First-principles data

Calculations on MgPt<sub>5</sub>As (P4/mmm, tetragonal) with r2SCAN meta-GGA yield a B<sub>0</sub> of 202 GPa.
With r²SCAN+rVV10, we obtain for La<sub>6</sub>CoO<sub>12</sub> (R-3, rhombohedral) a magnetization M of 0.16 μ_B/atom.
With r²SCAN+U, we obtain for the (221) surface of Li<sub>2</sub>FeAlO<sub>4</sub> (C222<sub>1</sub>, orthorhombic) (remark: may be polar) a specific surface energy of 1.41 J m-2.
With r2SCAN meta-GGA, we obtain for a dilute Bi solute in Hf2MoC3 (P-3m1) a dilute heat of solution of Bi of 5.77 eV, a Bi solution enthalpy at saturation of 5.77 eV and a ΔV per Bi atom of 7.8 Å3.
With r2SCAN meta-GGA, we obtain for La<sub>18</sub>Mn<sub>8</sub>AuSb<sub>36</sub> (C2, monoclinic) a calculated bandgap of 0.00 eV.
Calculations on Y<sub>8</sub>FeNi<sub>7</sub>Bi<sub>8</sub> (F-43m, cubic) with r2SCAN meta-GGA yield an E<sub>f</sub> of -0.68 eV/atom.
With a search for hops corrected in HSE06 (with a learned potential, which alone relaxed some or all structures), we obtain for K<sub>4</sub>Hf<sub>5</sub>O<sub>12</sub> (P-3m1, trigonal) a HSE06 diffusion barrier for interstitial copper along the most favourable path of 1.313 eV.
With r²SCAN+rVV10, we obtain for a neutral Ga vacancy (VGa) in KGaTe<sub>2</sub> (I4/mcm, tetragonal) a vacancy-induced Δμ<sub>tot</sub> of 1 μ_B.
With r2SCAN meta-GGA, we obtain for RbZn4(BO3)3 (P2/c) a magnetization M of 0.00 μ_B/atom.
With r2SCAN meta-GGA, we obtain for CuTi<sub>7</sub>(CO<sub>3</sub>)<sub>16</sub> (P-1, triclinic) a mass per unit volume of 2.73 g cm⁻³, a formation energy ΔE<sub>cp</sub> relative to the most competing phases of 74 meV atom⁻¹ and an energy of cohesion of 5.93 eV/atom.
Calculations on YZnPO (P4/nmm, tetragonal) with r²SCAN+rVV10 yield a volume per atom of 16.1 Å³ per atom.
Calculations on Zn<sub>2</sub>SiO<sub>5</sub> (Imm2, orthorhombic) with r²SCAN+rVV10 yield a crystal elongation from the Wulff construction of 1.17.